DFT results

We ran HSE06@PBE on magnesium zinc selenide (MgZnSe₂) (space group Cm, No. 8) and found that its calculated minimum vertical band gap is 2.833 eV.